With LAK with a full core hole on r2SCAN geometries, we obtain for an O atom (neighbours Ga at 1.84 Å (which has 5 O), Ga at 1.87 Å (4 O), Ga at 1.97 Å (6 O)) in amorphous InGaO_x (In/Ga = 1/5) (defect-free, melt-quenched sample 8, broadened by 1 eV, energy scale aligned to the experimental peak of ZnO) (remark: not checked against measurements; a learned potential made the glass) an O K-edge absorption cross section at the 1st of 2 peaks of 1.63 Mb and an O K-edge XANES peak height (absolute cross section, 2nd of 2 peaks) of 0.94 Mb.